{"compound": "cubic rubidium magnesium fluoride", "method": "GGA-PBE", "mean atomic volume [Å³ per atom]": 14}
{"compound": "LuTiO3", "space_group": "R3c", "method": "r²SCAN", "mean atomic volume [Å³ per atom]": 12}
{"compound": "K₂VAsO₅", "space_group": "#28", "method": "r²SCAN", "mean atomic volume [Å³ per atom]": 18}
{"compound": "Hf₃Ga₁₁", "space_group": "#123", "method": "GGA-PBE", "mean atomic volume [Å³ per atom]": 18}
{"compound": "HfNi₃H₄", "space_group": "#186", "method": "r²SCAN", "mean atomic volume [Å³ per atom]": 8}
{"compound": "La₆MgIn", "space_group": "#225", "method": "r²SCAN", "mean atomic volume [Å³ per atom]": 33}
{"compound": "PON", "space_group": "C2/m", "method": "r2SCAN+rVV10", "mean atomic volume [Å³ per atom]": 15}
{"compound": "Rb₃NaSn", "space_group": "#166", "method": "r²SCAN", "mean atomic volume [Å³ per atom]": 60}